Calculated properties

compound  system  functional  remark  result
cyclo[CCCH₂CH₂CCH(O)CH₂CH₂](ads) + O(ads) → cyclo[CCCH₂CH₂CH(O)CCHCH₂](ads) + OH(ads) on Ir(211)  -  rev-vdW-DF2  -  C-H bond length in the transition state (breaking bond) 1.43 Å; hydrogen-oxygen distance in the activated complex (bond being formed) 1.33 Å; magnitude of the TS imaginary frequency with the slab atoms held fixed 1683 cm-1; net Bader charge on the adsorbate in the activated complex -1.40 e; E_ZPE(TS) − E_ZPE(IS) -0.14 eV
reaction CHCHCHCHCH* + O* → CHCHCHCCH* + OH* on the Cu(111) surface  -  rev-vdW-DF2  -  C-H bond length in the transition state (breaking bond) 1.40 Å; hydrogen-oxygen distance in the activated complex (bond being formed) 1.22 Å; magnitude of the TS imaginary frequency with the slab atoms held fixed 1409 cm-1; net Bader charge on the adsorbate in the activated complex -1.56 e; E_ZPE(TS) − E_ZPE(IS) -0.17 eV
reaction of Mo(acac)2* with O* to form Mo(CH₃C(O)CC(CH₃)O)(acac)* and OH* on the Mo(110) surface  acac: acetylacetonate  rev-vdW-DF2  the barrier may be too low, as DFT didn't follow the whole path  C-H bond length in the transition state (breaking bond) 1.63 Å; hydrogen-oxygen distance in the activated complex (bond being formed) 1.10 Å; magnitude of the TS imaginary frequency with the slab atoms held fixed 387 cm-1; net Bader charge on the adsorbate in the activated complex -3.07 e; E_ZPE(TS) − E_ZPE(IS) -0.12 eV
decomposition of chemisorbed or physisorbed CH₂CHCH₂ to surface-bound CH₂CHCH and H on Al/Co-terminated CoAl(110)  -  rev-vdW-DF2  -  C-H bond length in the transition state (breaking bond) 1.72 Å; magnitude of the TS imaginary frequency with the slab atoms held fixed 727 cm-1; net Bader charge on the adsorbate in the activated complex -0.85 e; E_ZPE(TS) − E_ZPE(IS) -0.16 eV
reaction Rh(acac)* → Rh(CH3C(O)CC(CH3)O)* + H* on Al/Rh-terminated RhAl(110)  acac: acetylacetonate  rev-vdW-DF2  -  C-H bond length in the transition state (breaking bond) 1.61 Å; magnitude of the TS imaginary frequency with the slab atoms held fixed 824 cm-1; net Bader charge on the adsorbate in the activated complex -1.91 e; E_ZPE(TS) − E_ZPE(IS) -0.17 eV
surface decomposition of CH₃CCHCCH₃* to CH₃CCHCCH₂* + H* on the Al termination of θ-CuAl₂(001)  -  rev-vdW-DF2  -  C-H bond length in the transition state (breaking bond) 1.87 Å; magnitude of the TS imaginary frequency with the slab atoms held fixed 495 cm-1; net Bader charge on the adsorbate in the activated complex -2.34 e; E_ZPE(TS) − E_ZPE(IS) -0.16 eV
CH₃N* dissociation to CH₂N* + H* at the (110) surface of tungsten  -  rev-vdW-DF2  -  C-H bond length in the transition state (breaking bond) 1.56 Å; magnitude of the TS imaginary frequency with the slab atoms held fixed 936 cm-1; net Bader charge on the adsorbate in the activated complex -1.05 e; E_ZPE(TS) − E_ZPE(IS) -0.13 eV
reaction Ru(dmbd)(CO)3* + O* → Ru(CH3C(CH)C(CH2)CH3)(CO)3* + OH* on Ru(0001) precovered with 5.0 O per nm²  1.59 nm² cell, dmbd: 2,3-dimethylbutadiene  rev-vdW-DF2  -  C-H bond length in the transition state (breaking bond) 1.37 Å; hydrogen-oxygen distance in the activated complex (bond being formed) 1.28 Å; magnitude of the TS imaginary frequency with the slab atoms held fixed 1435 cm-1; net Bader charge on the adsorbate in the activated complex -1.27 e; E_ZPE(TS) − E_ZPE(IS) -0.15 eV